Simulation summary

According to HSE06, tetragonal Ag2CaGeS4 (I-42m) (-1.5% axial strain along [001] at fixed cross-section) has a computed smallest direct gap of 1.739 eV, an energy relative to the unstrained cell of 1.194 meV/atom and a uniaxial stress, positive in tension of -1.076 GPa.
According to M06, orthorhombic SiTe (Cmc21) (optimized starting from the Cmc2_1 phase) has a computed smallest direct gap of 1.672 eV.
At the r2SCANh level, tetragonal In3Ru (P42/mnm) shows a computed smallest direct gap of 1.239 eV.
According to HSE06+D3(BJ), orthorhombic BrClFH3Pb (Pnma) (fixed SnH3BrClF cell) has a computed smallest direct gap of 4.034 eV and a hole mass (harmonic mean over directions) of 2.570 m_e.
At the r2SCAN0 level, monoclinic CaGe2O5 ((100) in-plane biaxial strain of +2.4%) shows a computed smallest direct gap of 5.208 eV.
According to r2SCAN+D3(BJ), trigonal S7Se3SnTi4 (P3m1) (fixed Hf4SnS7Se3 cell) has a computed smallest direct gap of 0.287 eV.
At the DD-r2SCANH level, triclinic NaO4S (P-1) shows a computed smallest direct gap of 10.06 eV and a median energy of the optical transitions of 18.95 eV.
According to r2SCAN, rhombohedral As3NaZn4 (R-3m) (-1.6% uniaxial deformation along [11-20]) has a computed smallest direct gap of 0.450 eV.
According to HSE06, monoclinic Ga4O8Ti (C2/m) has a computed smallest direct gap of 4.247 eV.
According to HSE06+D3, Bi2O3 (R3m) has a computed smallest direct gap of 3.792 eV. As measured, Bi2O3 (β, tetragonal, P-421c) has a band gap of 2.58 eV.
At the evGW@r2SCAN level, orthorhombic Mg2Rb4SiSn (Amm2) (fixed Cs4Mg2SnSi cell) shows a computed smallest direct gap of 0.667 eV.
According to r2SCAN+D3(BJ), C4Te6 (P21/c) has a computed smallest direct gap of 0.572 eV.